First-principles data

1. cassiterite (SnO2), iridium substituting for tin (Ir_Sn), charge +1, spin 1, about D2h symmetry, nucleus: Sn with 6 O at 2.06 to 2.07 Å, 4.77 Å from the atom with the most spin, mean of 4 alike: DD-PBE0 on HSE06 geometries (remark: the isotropic part lacks core polarization) isotropic ¹¹⁹Sn hyperfine coupling a 2.12 MHz, axial ¹¹⁹Sn hyperfine coupling b (A∥ = a + 2b) -0.23 MHz